Calculated properties

monoclinic ZrO2 (space group P21/c), C on O's site next to Ti on Zr's site, charge +1, spin 1/2, on the O site with 3 Zr at a mean 2.09 Å, about C1 symmetry, nucleus: Ti with 1 C at 1.97 Å and 6 O at 1.98 to 2.28 Å, part of the defect, 1.97 Å from the atom with the most spin; r2SCAN on HSE06 geometries (remark: transition-metal guests' couplings missed their lab check; this charge is never the stable one; the orbital term is left out, and may be large; in a test radical the isotropic part was over 25% off the all-electron value); ⁴⁷Ti anisotropic hyperfine coupling b (A∥ = a + 2b) 2.43 MHz
Si–O bond-breaking reaction of the HF2⁻ anion with the tin silicate cluster SiF3-OSn(OH)3 in water, with 3 extra explicit water molecules and 1 M etchant, via an associative route other than the lowest route identified; ωB97M-V/C-PCM//B3LYP-D4 (remark: this method missed its lab check; the metal has fewer neighbors than in many solids, so may react far more easily than its film; the metal may hold too few waters; forms with a further bridge, which can be much lower, were left out); free energy of activation ΔG_act (25 °C, max. rise from reactants or any prior minimum) 45.8 kJ/mol
V2N (space group P-31m), Sb on N's site, the lowest of the inequivalent sites, rich limits set by the pure elements or spontaneous vacancies, ignoring other compounds; PBEsol on r2SCAN geometries (remark: not checked against measurements); defect formation energy of dissolved Sb, V-rich chemical potentials, bulk Sb reference 5.72 eV; defect formation energy of dissolved Sb, N-rich chemical potentials, bulk Sb reference 9.09 eV
amorphous Ga-Zn mixed oxide with a molar Ga-to-Zn ratio of 1:2, O atom (bonded to 1 Ga and 2 Zn; 3.04 Å from the defect) at interstitial H (charge -1; as a hydroxyl; nearest metals Zn at 2.4 Å, Zn at 2.4 Å, Zn at 2.4 Å, Zn at 2.7 Å and Ga at 2.9 Å); HSE06 on r2SCAN geometries (remark: such values missed their lab check; a learned potential made the glass; it may ionize in a larger cell; metals trap two of the electrons, and in HSE06 such forms are almost never as stable as charge +1; includes a lasting rearrangement of the glass); C_Q (e²qQ/h) of ¹⁷O 5.64 MHz
amorphous SiO2 with 4.1 OH per nm², band of the bend of OH bonded to Si (mixed with the motion of the slab's own bonds; Si-O stretch of OH bonded to Si; the 2nd highest in wavenumber of 3 such; one mode per cell) at the reacting site before the step O-H* + Si(nPr)(OMe)3 → O-Si(OMe)3* + C3H8, 1.5 nm² cell; DFT (PBEsol) (remark: not checked against measurements; one small patch, and a learned potential made the glass; less sure, as it couples to atoms that were held); IR intensity per cell with the field normal to the surface 55 km/mol
amorphous CaMgSi2O6, reaction Si-O + NH3 → Si-NH2 + H-O of one molecule with one Si-O bond, at one 1.6 Å bond picked as typical, with the attacked Si bonded to 4 O, and the leaving O to 1 Si, 1 Mg and 1 Ca at angles of 118° and 144° to the bond; rev-vdW-DF2 on r2SCAN+rVV10 geometries (remark: not checked against measurements; a learned potential made the glass; other bonds change too; the search is unsure in glasses with a metal); relative energy ΔE of the reactant complex (free gas + empty glass = 0) 0.63 eV
a-In–Ga–Zn–O with cation ratio In:Ga:Zn = 2:3:1, O atom (bonded to 2 Ga and 1 Zn; 3.01 Å from the defect) at an O vacancy (charge 0; the missing O was bonded to 3 In; nearest metals In at 1.4 Å, In at 2.1 Å, In at 2.2 Å, Ga at 3.1 Å and Zn at 3.3 Å); r2SCAN meta-GGA (remark: not checked against measurements; a learned potential made the glass; with the core hole its sign may differ); initial-state O 1s core-level shift (CLS) from the mean O binding energy in the defect-free film -0.52 eV; initial-state contribution to the O 1s binding energy shift, referenced to the same atom with no defect present -0.01 eV
Al1 Ni1 (space group Pm-3m, no. 221), randomly distributed substitutional Ru on Ni sites, concentration 6% on the nickel sublattice, 2.8 per 100 sites overall, frozen ions, orientationally averaged; LDA + Kubo-Greenwood on PBEsol geometries; residual electrical resistivity 14.8 μΩ cm; concentration-normalised residual resistivity of the defects 5.2 μΩ cm per % of sites